Compound & Symmetry & Case & Method & Remark & Substitution energy [eV] \\
\hline
ordered Zr0.2Ti0.8 & #12 & W-on-Ti substitution (WTi), 1/24 substitution & LDA & doubtful: it includes the strain energy of another functional's geometry & 0.48 \\
PdZnIn4 & P4/mmm & Sn substituting for In, 1 in 16 & HSE06 & doubtful: it includes the strain energy of another functional's geometry & 0.11 \\
rocksalt yttrium mononitride & - & Si-on-N substitution (SiN), 1/27 substitution & PET-OMat-S (machine-learned potential) & - & 5.69 \\
Sc3As2Te & #194 & Se-on-Te substitution (SeTe), 1/8 substitution & r²SCAN & - & -0.77 \\
stannite CZGSe & - & Te-on-Cu substitution (TeCu), 1/10 substitution & LDA & doubtful: it includes the strain energy of another functional's geometry & 2.50 \\
B20 nickel monosilicide & #198 & In-on-Si substitution (InSi), 1/16 substitution & PBEsol & - & 1.04 \\
Y2Pt5Si2 & #123 & Ti-on-Y substitution (TiY) (12-fold site), 1/8 substitution & PBEsol & - & 1.10 \\
L12 Ni3Ge & Pm-3m & Pd substituting for Ge, 1 in 8 & SevenNet-0 (machine-learned potential) & - & 1.26 \\
K2As3 & Fmmm & Rb substituting for K (8-fold site), 1 in 12 & SevenNet-l3i5 (machine-learned potential) & - & 0.01 \\
chalcopyrite copper indium telluride & - & Tl-on-In substitution (TlIn), 1/10 substitution & r2SCAN+D3(BJ)-ATM & - & 0.79 \\
SnGe4Si & #6 & In-on-Sn substitution (InSn) (next to 3 Ge and 1 Si), 1/4 substitution & r²SCAN & - & 0.26 \\
B2 PdAl & - & W-on-Pd substitution (WPd), 1/16 substitution & HSE06 & doubtful & 2.68 \\
Nb3Ga2C & #213 & vanadium-on-Nb substitution, 1/12 substitution & rVV10 & - & 0.32 \\
Ti2V2GeSi & #99 & Mo-on-vanadium substitution (Mo_V), 1/8 substitution & r²SCAN & - & 0.26 \\
TaNb2N3 & #164 & Bi-on-Nb substitution (BiNb) (site 1 of 2), 1/16 substitution & PBEsol & - & 6.59 \\
PdAsS & #198 & Br-on-S substitution (BrS), 1/8 substitution & MACE-MPA-0 (machine-learned potential) & - & 0.71 \\
Li2NbO3 & C2/m & Mg substituting for Li (site 3 of 3), 1 in 12 & PBEsol & - & 0.00 \\
TiHfCN & #25 & Sn-on-Ti substitution (SnTi) (next to 2 C and 4 N), 1/8 substitution & rev-vdW-DF2 & doubtful: it includes the strain energy of another functional's geometry & 6.50 \\
LaCuHf2N4 & Cmcm & As substituting for N (next to 4 Hf), 1 in 16 & r²SCAN & doubtful: two programs disagree under PBEsol & 2.67 \\
ZrCoSi2 & Immm & Hf substituting for Zr (14-fold site), 1 in 8 & TM & doubtful: it includes the strain energy of another functional's geometry & 0.35 \\
BaSrMgTaO6 & #216 & Zr-on-Sr substitution (ZrSr), 1/4 substitution & r2SCAN+SOC & doubtful: it includes the strain energy of another functional's geometry & -4.20 \\
In4As3Sb & Pmm2 & S substituting for As (site 2 of 2), 1 in 12 & PBEsol & doubtful & -0.43 \\
zincblende lithium chloride & - & Zn-on-Li substitution (ZnLi), 1/27 substitution & AM05 & doubtful: it includes the strain energy of another functional's geometry & 3.76 \\
ordered In0.75Al0.25As & #166 & Sb-on-In substitution (SbIn) (site 2 of 2), 1/12 substitution & HSE06 & doubtful: it includes the strain energy of another functional's geometry & 0.19 \\
Sc5Pd4Si6 & C2/m & W substituting for Sc (12-fold site), 1 in 10 & HSE06 & - & 3.28 \\
Ti4MoC4N & #166 & W-on-Mo substitution (WMo), 1/4 substitution & SG4 & doubtful: it includes the strain energy of another functional's geometry & -0.02 \\
SrCaGaSi & #38 & Sc-on-Ca substitution (ScCa), 1/7 substitution & LDA & doubtful: it includes the strain energy of another functional's geometry & 0.33 \\
beta-silver gallium oxide & - & Pb-on-Ga substitution (PbGa), 1/8 substitution & PET-OMat-S (machine-learned potential) & - & 2.94 \\
SrPt2In2 & P-1 & Pb substituting for In (4-fold site), 1 in 12 & MACE-MPA-0 (machine-learned potential) & - & 0.49 \\
AgBi2O3F & #11 & Pb-on-Ag substitution (PbAg), 1/4 substitution & r2SCAN+rVV10 & - & 0.01 \\
Sr2Pd4CuSi3 & #115 & Sb-on-Si substitution (SbSi) (4-fold site), 1/12 substitution & PET-OMat-S (machine-learned potential) & - & -0.37 \\
HfSiC2 & #115 & Ga-on-Si substitution (GaSi), 1/8 substitution & rev-vdW-DF2 & doubtful: it includes the strain energy of another functional's geometry & 0.77 \\